{"formula": "Ta2Ni9Ir", "sg": "P-1, #2", "xc": "r2SCAN", "quadrupole asymmetry parameter for tantalum": 1, "electric field gradient (EFG) V_zz at iridium nuclei [×10²¹ V/m²]": 13.3, "quadrupole asymmetry parameter for iridium": 0.20}